AM05 gives As substituting for Si (next to 3 Ru, 4 Sc and 2 Ti) in Sc2TiRu3Si3 (space group Cm) (1 in 9) (remark: doubtful: it includes the strain energy of another functional's geometry) a substitution energy of -0.25 eV.

PBEsol gives In incorporated on the Al sublattice (6-fold site) in trigonal Pt2Al3 (space group #164) (substituted fraction x = 1/27) a substitution energy of 1.31 eV.